## CsV3[BP2O8(OH)2]2·2H2O [C2/m, #12]
r²SCAN+U results
Cs 5p PDOS per atom integrated over occupied states: 6.0
occupied Cs 5p band center relative to the valence band maximum: -7.79 eV
V 3d PDOS per atom integrated over occupied states: 3.1
occupied V 3d band center relative to the valence band maximum: -2.41 eV
H 1s PDOS per atom integrated over occupied states: 0.4
occupied H 1s band center relative to the valence band maximum: -8.68 eV

## Y3Pd2AuIn3 [P-62m, #189]
DFT-r2SCAN results
Y 4d PDOS per atom integrated over occupied states: 2.0
occupied Y 4d band center relative to the Fermi level: -2.21 eV
Pd 4d PDOS per atom integrated over occupied states: 9.3
occupied Pd 4d band center relative to the Fermi level: -3.25 eV
Au 5d PDOS per atom integrated over occupied states: 9.5
occupied Au 5d band center relative to the Fermi level: -5.18 eV